Calculated properties

r2SCAN meta-GGA run on zinc blende GaN with Ca on 8.33% of the cation sites and Ta on 4.17% of the cation sites, stress-free, one quasi-random Ga42Ca4Ta2N48 cell (remark: not checked against measurements) finished: energy relative to the wurtzite phase = 66.3 meV per formula unit
scalar-relativistic r2SCAN run on Mn + Ru system (two neutral atoms in free space), most stable electronic state found within the spin-unrestricted approach finished: expectation value of S² at a separation of 0.6 Å = 3.91, expectation value of S² at a separation of 0.7 Å = 3.79, expectation value of S² at a separation of 0.8 Å = 3.82, expectation value of S² at a separation of 0.9 Å = 3.77, expectation value of S² at a separation of 1 Å = 3.79, expectation value of S² at a separation of 1.1 Å = 3.86
LAK ΔSCF on r2SCAN geometries run on amorphous oxide with a metal composition of In:Ga:Zn = 1:2:1, O atom (of a hydroxyl; neighbours Zn at 2.03 Å (which has 4 O), Zn at 2.05 Å (4 O), Zn at 2.17 Å (3 O); H at 0.966 Å; 0.97 Å from the defect) at an O vacancy holding two H (charge +2; as one H on metal and a hydroxyl; the missing O was bonded to 1 In, 2 Ga and 1 Zn; nearest metals Zn at 1.8 Å, In at 2.0 Å, Ga at 2.4 Å, Ga at 2.8 Å and Ga at 3.2 Å) (remark: a learned potential made the glass; includes a lasting rearrangement of the glass; without the cell's charged background, about 0.2 eV higher per unit of positive charge) finished: ΔE_B(O 1s) with respect to the pristine-film O average = 2.23 eV
transition-state theory on r2SCAN-D4//PBE0-D3(BJ) run on gas-phase reaction RhCp(cod) + H2 → RhH(cod) + CpH, cod: 1,5-cyclooctadiene (remark: not checked against measurements; the saddle lies below the separated products; oxidative addition wasn't searched) finished: log10 of the pseudo-first-order rate constant in s⁻¹ at 100 Pa of co-reactant and 200 °C = -12.7, log10 of the pseudo-first-order rate constant in s⁻¹ at 100 Pa of co-reactant and 300 °C = -8.8, log10 of the pseudo-first-order rate constant in s⁻¹ at 100 Pa of co-reactant and 400 °C = -6.6
ωB97M-V//ωB97X-D3(BJ) run on reaction RhS2(g) → RhS(g) + S(g) (remark: not checked against measurements; unsure, as CCSD(T) disagrees; a ground state's spin is unsure; a species has a lower, rearranged form) finished: bond dissociation energy (BDE) at 0 K = 2.86 eV
HISS run on Cl interstitial in amorphous In-Zn-O (In:Zn = 1:1), E_F − E_CBM = 0, Δμ = 0 with respect to ½Cl2 (remark: a learned potential made the glass; not checked against measurements) finished: site-to-site standard deviation of the formation energy in charge state -1 = 0.32 eV
harmonic transition-state theory on RPBE//rev-vdW-DF2 run on decomposition of surface-bound RuO3(OH) to surface-bound RuO3 and OH on aluminum-terminated RuAl(100) finished: log10 k_fwd (s⁻¹) at 200 °C = 10.7, log10 k_fwd (s⁻¹) at 300 °C = 11.1, log10 k_fwd (s⁻¹) at 400 °C = 11.4, log10 of the reverse reaction rate per site in s⁻¹ at unit coverages and 300 °C = 11.6
scalar-relativistic LDA run on P + In system (two neutral atoms in free space), collision: head-on, energy: CM frame, electronic state: lowest found (remark: not checked against measurements) finished: minimum internuclear distance at a collision energy of 1000 eV = 0.554 Å, minimum internuclear distance at a collision energy of 3000 eV = 0.3765 Å
transition-state theory on rev-vdW-DF2//r2SCAN+rVV10 run on amorphous HfO2 with 6.7×10¹⁴ OH/cm², reaction triazole → C2H2N3* + H* (by N-H scission; triazole = 1,2,4-triazole), lateral cell area 1.19 nm², under 10 Pa of gas (remark: this method missed its lab check on sticking probabilities; one patch of a glass that a learned potential made; with estimated vibrations) finished: log10 of the rate constant from the adsorbed state in s⁻¹ at 250 °C = 9.9
LAK on r2SCAN geometries run on a-GaZnO (Ga:Zn = 2:1), O atom (neighbours Ga at 1.84 Å (which has 4 O), Ga at 1.86 Å (3 O), Zn at 1.95 Å (4 O); 3.28 Å from the defect) at an O vacancy (charge +1; the missing O was bonded to 2 Ga and 1 Zn; nearest metals Ga at 1.9 Å, Zn at 2.0 Å, Ga at 2.2 Å, Ga at 3.2 Å and Ga at 3.5 Å) (remark: not checked against measurements; a learned potential made the glass; this form is never the stable one in HSE06) finished: ¹⁷O Fermi contact term = -47.7 MHz, ¹⁷O hyperfine coupling A_xx (smallest-magnitude principal value) = -38.9 MHz, principal ¹⁷O hyperfine coupling constant of intermediate magnitude = -38.9 MHz, oxygen-17 principal hyperfine parameter A of largest magnitude = -65.4 MHz
r2SCAN+rVV10 run on Au on Pt's site beside a vacancy of Se in free-standing monolayer 1T-PtSe2 (remark: such values missed their lab check) finished: trap level E_t − E_v (+1/0) = 0.31 eV, trap depth E_c − E_t (+1/0) = 1.27 eV, vacuum-aligned ε(+1/0) = -5.64 eV, trap level E_t − E_v (0/-1) = 1.14 eV, trap depth E_c − E_t (0/-1) = 0.43 eV, vacuum-aligned ε(0/-1) = -4.81 eV
ωB97M-V/SMD//B3LYP-D4 run on the aqueous cleavage of the Si-N bond of Si(NH2)2F-NHSiH3 (a cluster model of silicon nitride) by H3PO4, 1 further explicit water, etchant at 1 mol/L, associative path (remark: this method missed its lab check) finished: ΔE_el(separated reactants → reactant complex) = -62.9 kJ mol⁻¹, electronic energy of transition state 1 (silicon–oxygen bond formation) referenced to the infinitely separated reactants = -59.9 kJ mol⁻¹, electronic energy change from the separated reactants to the first intermediate (adduct) = -122.9 kJ mol⁻¹, electronic energy change from the isolated reactants to transition state 2 (2 transfers of hydrogen) = -94.6 kJ mol⁻¹, electronic energy ΔE of intermediate 2 (adduct) referenced to the free reactants = -148.5 kJ mol⁻¹, electronic energy of the third transition state (formation of the Si–O bond) with respect to the isolated reactants = -125.3 kJ mol⁻¹
HSE06 (partly with r2SCAN force constants) + T-matrix and Boltzmann transport run on diamond cubic Si (Fd-3m, #227), aluminum substitutional, net charge -1 per defect, number density 1 x 10^20/cm^3, scattering by free charge carriers excluded (remark: the same calculation in r2SCAN missed its lab check on dopants that give free carriers) finished: κ_lat at room temperature with the defects modeled as pure mass disorder = 174 W/m·K, phonon thermal conductivity at room temperature with defect-induced force-constant changes but no mass difference = 142 W/m·K
r2SCAN meta-GGA run on threefold-coordinated Ge atom with one dangling bond and three O neighbours, near the interface between GeO2 and Ge(111), 5.9 Å into the amorphous GeO2 from interface 2, total charge 0, reaction: Ge• + H2 → Ge-H + H (remark: one path at one site in one model; not checked against measurements) finished: energy barrier from the initial state to the transition state = 1.07 eV, backward barrier = 0.06 eV, ΔE = E_final − E_initial = 1.00 eV
ωB97M-V/SMD//B3LYP-D4 run on aqueous cleavage of the Ga-O bond of Ga(OH)2(H2O)-OSi(OH)3 (a cluster model of a silicate of Ga) by acid hydrolysis with H3O⁺, 3 additional explicit water molecules, 1 M etchant, hydrolysis (remark: this method missed its lab check; the change with temperature is unreliable; the metal has fewer neighbors than in many solids, so may react far more easily than its film; the metal may hold too few waters; ωB97M-V's barriers on metals are below measured ones; forms with a further bridge, which can be much lower, were left out) finished: Gibbs free energy barrier at 80 °C (largest rise from the reactants or any preceding minimum) = 35.4 kJ mol⁻¹, log10(k_Eyring/s⁻¹) per bond at 80 °C with 1 mol/L etchant = 7.6, Gibbs free energy barrier at 160 °C (largest rise from the reactants or any preceding minimum) = 54.5 kJ mol⁻¹, log10(k_Eyring/s⁻¹) per bond at 160 °C with 1 mol/L etchant = 6.4
DD-PBE0 run on H interstitial in amorphous Ga-Zn-O (Ga:Zn = 5:1), 174-atom cell, configuration 1, Fermi energy at the conduction band edge, ½H2 reference (remark: a learned potential made the glass; not checked against measurements) finished: formation energy of the most favorable site in the +1 charge state = -0.07 eV, formation energy at the most stable site in charge state -1 (hydride only at charge -1) = -0.24 eV